{"compound": "amorphous In-Ga-Zn-O (In:Ga:Zn = 3:2:1)", "system": "O atom (bonded to 2 In and 1 Ga; 3.94 Å from the defect) at an O vacancy holding two H (charge 0; as two H on metals; the missing O was bonded to 3 In and 1 Ga; nearest metals In at 2.1 Å, Ga at 2.2 Å, In at 2.4 Å, In at 2.4 Å and Ga at 3.7 Å)", "method": "r2SCAN", "remark": "not checked against measurements; a learned potential made the glass; with the core hole its sign may differ", "initial-state O 1s core-level binding energy shift relative to the O average in the defect-free film [eV]": -0.14, "initial-state O 1s core-level binding energy shift relative to the same atom in the defect-free structure [eV]": -0.04}
{"compound": "polar orthorhombic HfO2", "space_group": "Pca21, No. 29", "system": "F_O–Mg_Hf pair, most stable configuration of each charge state", "method": "HSE06", "remark": "not checked against measurements", "relaxation volume (charge state -1, electron reservoir at the VBM) [Å³]": 1.0, "ΔV_rel (q = -1, E_F = E_C) [Å³]": -0.4, "strain derivative of the defect formation energy, dE_f/dε, for biaxial tension in the (001) plane, q = -1, E_F at the VBM [meV/%]": 12, "formation energy change per unit tensile strain under [100] uniaxial stress, q = -1, E_F at the valence band maximum [meV/%]": 17}
{"compound": "AlCl2(ads) on AlCl-precovered Ir(111) with an AlCl areal density of 4.8 × 10^14 cm⁻²", "system": "simulation cell of 1.03 nm² in the surface plane", "method": "RPBE//rev-vdW-DF2", "remark": "the same calculation in rev-vdW-DF2 missed its lab check on clean surfaces", "ΔE_f (vs. Al(s), HCl(g), H2(g)) [eV]": -3.19, "E_ads − E_ads(clean surface), positive if weaker [eV]": 0.12}
{"compound": "pristine α-Al2O3(1-102)", "system": "ordered monolayer of the sulfonic acid C4H10O3S (R-SO3H → RSO3* + H*, R = butyl, H* on a surface anion), 1-molecule cell, 4.11 molecules/nm²", "method": "r2SCAN+rVV10 on rev-vdW-DF2 geometries", "remark": "this kind of calculation missed its lab check; such changes were mostly too negative", "work function change upon coating (vacuum level shift, no band bending) [eV]": -1.11}
{"compound": "the gas-phase oxidative addition Ir(acac)(CO) + H2S → IrH(acac)(SH)(CO)", "system": "acac: acetylacetonate", "method": "ωB97X-D3(BJ)", "Hirshfeld atomic charge q(Ir) in the product [e]": 0.23}
{"compound": "AlAs", "system": "O_As defect, charge -1, Cs symmetry, local vibrational mode: the 7th highest of 8, mostly of atoms other than the defect's O, in a phonon gap", "method": "r2SCAN", "remark": "its lab check passed, but had no case like this", "harmonic wavenumber ν̃ [1/cm]": 227, "harmonic LVM frequency with the defect's ¹⁶O replaced by ¹⁸O [1/cm]": 227}
{"compound": "a regular O atom (as a self-trapping site) near the interface of amorphous HfO2 on amorphous InGaZn4O7", "system": "2.3 Å into the amorphous InGaZn4O7 from interface 1, at a site bonded to 1 Ga + 1 In + 1 Zn, Fermi level at the VBM of amorphous InGaZn4O7", "method": "HSE06", "remark": "one site in one model; not checked against measurements", "E_f(q = 0) relative to the neutral as-built site [eV]": 0.00}
{"compound": "Si(110) terminated with one F per outermost Si atom", "system": "etch step F(g) → F (on its neighbour Si), with the surface's Si-Si parted (the first reaction of F• near the Si-Si chain bond of (*Si)(*SiF)2SiF), lateral cell area of 1.25 nm²", "method": "HSE06-D3(BJ)//r2SCAN+rVV10 with a CCSD(T) cluster correction", "remark": "not checked against measurements", "reaction energy referenced to the separated reactants [eV]": -3.42}
{"compound": "bare Ru(0001)", "system": "O atom (bonded to C and Hf) of intact adsorbed Hf(OiPr)4, coverage 0.63 per nm²", "method": "PBEsol ΔSCF on r2SCAN+rVV10 geometries", "remark": "not checked against measurements", "core-level O 1s binding-energy shift (relative to O bonded to C and Hf in gaseous Hf(OiPr)4, after adding the adsorbate-free surface's work function) [eV]": -0.34}
{"compound": "hydroxylated rutile SnO2(110), with 4.7 terminal OH and 4.7 bridging OH per nm²", "system": "reaction O-SnI3* + H2O → O-SnI2(OH)* + HI (co-reactant's ligand exchange; following O-H* + SnI4 → O-SnI3* + HI; the grafted Sn is bonded to one O and one OH of the surface), periodic cell with a 1.29 nm² cross section", "method": "r2SCAN+rVV10", "remark": "sensitive to the slab's thickness", "calculated thin-slab E_g including surface states prior to reaction [eV]": 1.06, "calculated post-reaction bandgap of the thin slab with surface states included and any volatile product desorbed [eV]": 1.16}
{"compound": "reaction Co(acac)* → Co(CH3C(O)CC(CH3)O)* + H* on Co/Si-terminated CoSi2(110)", "system": "acac: acetylacetonate", "method": "harmonic transition-state theory on r2SCAN+rVV10//rev-vdW-DF2", "remark": "the same calculation in rev-vdW-DF2 missed its lab check on barriers; the surface itself rearranges; DFT didn't follow the whole path", "decadic logarithm of the forward rate coefficient in s⁻¹ at 200 °C": 5.8, "decadic logarithm of the forward rate coefficient in s⁻¹ at 300 °C": 7.1, "decadic logarithm of the forward rate coefficient in s⁻¹ at 400 °C": 8.0, "common logarithm of the rate constant of the back reaction in s⁻¹ per site, at 300 °C and unit coverages": 4.9}
{"compound": "the gas-phase dissociation NiH(dmamp)⁺ → NiH⁺ + dmamp", "system": "dmamp: 1-dimethylamino-2-methyl-2-propoxo", "method": "ωB97M-V//ωB97X-D3(BJ)", "remark": "not checked against measurements", "ΔE of dissociation at 0 K [eV]": 4.26}
{"compound": "an interstitial N2 molecule in amorphous In-Ga-Zn oxide (In:Ga:Zn = 1:1:2)", "system": "at a site beside a void where it rests at charge 0 as an N2 molecule, with N bonded to no metal, and N bonded to no metal, Fermi level at the conduction band minimum, against N2 gas", "method": "HSE06", "remark": "a learned potential made the glass; not checked against measurements; without dispersion; one site in one model", "charged-state formation energy (q = 0) [eV]": 1.24}
{"compound": "NbAl3", "space_group": "I4/mmm, No. 139", "system": "D0_22, uniaxial-stress compression along [001], lateral stresses relaxed to zero", "method": "PBEsol", "remark": "not checked against measurements", "ideal compressive strength σ_c (first local maximum in true stress) [GPa]": 34.1, "engineering compression strain ε_peak corresponding to the peak stress [%]": 14}
{"compound": "HI* → H* + I* elementary step on the (10-12) facet of NbSi2 (Si termination, 7.8 F/nm² precoverage)", "system": "simulation cell of 1.53 nm² in the surface plane", "method": "harmonic transition-state theory on r2SCAN+rVV10//rev-vdW-DF2", "remark": "the same calculation in rev-vdW-DF2 missed its lab check on clean surfaces' barriers; the layer has a lower arrangement that the search missed; the barrier may be too high, as the path starts above the reactants' lowest state; the surface itself rearranges; counts from the reactant's rearranged layer; the top may be too high, as its layer is in a higher form than the reactant's; any barrier to entering the layer is left out", "log10 of the reactive sticking probability at 300 °C, assuming no blocking by the layer": -5.0}
{"compound": "the gas-phase dissociative electron attachment e⁻ + MnCp(C2Me2)(CO) → MnCp(CO)⁻ + MeC≡CMe", "system": "C2Me2: 2-butyne", "method": "B2GP-PLYP-D3(BJ)//ωB97X-D3(BJ)", "remark": "not checked against measurements; a ground state's spin is unsure; spin-contaminated", "thermodynamic energy threshold E_thr at 0 K [eV]": 0.84}